Compound  Symmetry  Case  Functional  Remark  Surface formation energy [J m-2]
K2MgSnTe4 (100) surface  I-42m  t_film = 4.3 Å  PBEsol+D3(BJ)  doubtful: it includes the strain energy of another functional's geometry  0.4
TaPdZn2 (110) surface  P4/mmm  t_film = 10.1 Å  MS-PBEl  doubtful: it includes the strain energy of another functional's geometry  1.8